Computed values

1. Ba₄YSbO₈ (Cmmm): DD-r²SCANH theoretical smallest direct gap 5.796 eV
2. LuI3 (P63/m): HSE06+D3 theoretical smallest direct gap 3.352 eV, hole mass (harmonic mean over directions) 0.466 m_e; vs expt.: LuI3 (R-3): band gap 4.2 eV